First-principles data

crystal	system	method	remark	log10 of the site-normalised net rate (s⁻¹) at 150 °C, parallel reactions not considered	log10 of the site-normalised net rate (s⁻¹) at 250 °C, parallel reactions not considered	log10 of the site-normalised net rate (s⁻¹) at 350 °C, parallel reactions not considered	log10 of the site-normalised net rate (s⁻¹) at 450 °C, parallel reactions not considered
non-crystalline SiO2 with 4.1 surface OH groups per square nanometer	reaction AsH3 → AsH2* + H* (with the H going to the surface's O, opening one of the surface's Si-O bonds), 1.45 nm² cell, gas at 10 Pa	transition-state theory on ωB97M-V//r2SCAN+rVV10	r2SCAN+rVV10 missed its lab check on sticking probabilities; one patch of a glass that a learned potential made; the product can fall back, so it assumes a further step that takes 1 s; the slab has a lower form	-22.2	-18.8	-17.5	-16.5